{"formula": "Zn3TlPAs2", "sg": "P-6m2", "case": "under biaxial strain of +1% in the (0001) plane, other dimensions fixed", "xc": "DFT-PBEsol", "computed band gap [eV]": 0.00}
{"formula": "Ca2LaCP", "sg": "P4mm", "case": "at a pressure of 6 GPa", "xc": "TPSS", "computed band gap [eV]": 0.00}
{"formula": "ZnSe", "sg": "P6_3mc", "case": "keeping the ZnS lattice", "xc": "HSE06@PBE", "computed band gap [eV]": 3.11, "lab value": "unstrained ZnSe (phase not stated): band gap 2.7 eV (300 K, direct; zincblende and wurtzite not distinguished)"}
{"formula": "BiSb5S9", "case": "sheet", "xc": "PBE0@PBE", "computed band gap [eV]": 1.75}
{"formula": "ordered InP0.25As0.75", "sg": "P-43m", "xc": "DFT-PBEsol", "computed band gap [eV]": 0.00}
{"formula": "Hg2ZnSeTe2", "sg": "I-4m2", "xc": "DFT-HSE06", "computed band gap [eV]": 0.33}
{"formula": "ordered Mo0.5W0.5O3", "sg": "P4mm", "case": "under uniaxial strain of -3.6% in the [110] direction", "xc": "GW (G₀W₀@PBE)", "remark": "doubtful: the cells may differ in a second way, such as a distortion that only some of them made, so their differences needn't come from the stated change", "computed band gap [eV]": 1.15}
{"formula": "ZrWS4", "sg": "Pc", "xc": "GFN1-xTB (tight binding)", "computed band gap [eV]": 0.00}